DFT results

When ordered PtNiGe0.75Si1.25 [Pm, monoclinic] is calculated with PET-OMat-S (machine-learned potential), the G_Hill is 60.01 GPa and the Young's modulus E in the Hill approximation is 159.2 GPa.

When ordered Ga0.5In1.5O3 [R3, rhombohedral] is calculated with PBEsol (remark: doubtful), the hole effective mass (harmonic mean over directions) is 1.681 m₀.